DFT results

We ran r2SCAN+rVV10 on YH<sub>2</sub>Br [R-3m, #166] and found that its magnetic moment is 0.00 μB per atom. We ran r2SCAN on K<sub>3</sub>Nb<sub>3</sub>MoO<sub>12</sub> [R3m, #160] and found that its magnetic moment is 0.00 μB per atom.